HSE06 gives rhombohedral PbPtF6 (R-3m) a calculated min. direct gap of 4.236 eV.